Calculated properties

crystal & space group & method & result \\
\hline
barium aluminum indium oxide (Ba2AlInO5) & Fmm2 & r²SCAN & mean Al–neighbor distance (5 nearest neighbors) 1.938 angstrom \\
AlGa2PO7 & Cm & r²SCAN & mean Al–neighbor distance (5 nearest neighbors) 1.865 angstrom; mean Ga–neighbor distance (5 nearest neighbors) 1.930 angstrom \\